| Crystal | System | Functional | Remark | Ionization energy [eV] |
|---|---|---|---|---|
| ZrSeTe | nanosheet | LDA | doubtful | 5.8 |
| GeS | sheet, -0.75% uniaxial strain along a shortest lattice vector | revPBE+SOC | - | 5.0 |